Calculated properties

* Ca4PdAg [P4/mcc], (101) facet, slab thickness = 9.5 Å: mBEEF (remark: doubtful: it includes the strain energy of another functional's geometry) specific surface energy 0.54 J/m²